Calculated properties

| Formula | Case | Functional | Remark | Reaction enthalpy at 298 K [eV] |
|---|---|---|---|---|
| reaction Ir(hfac)(CO)2(g) + 4 H2O(g) → Ir(s) + CF3CHO(g) + 2 CO2(g) + 3 CO(g) + 5/2 H2(g) + 3 HF(g) | hfac: hexafluoroacetylacetonate | ωB97M-V with measured sublimation enthalpies | this method missed its lab check | 1.60 |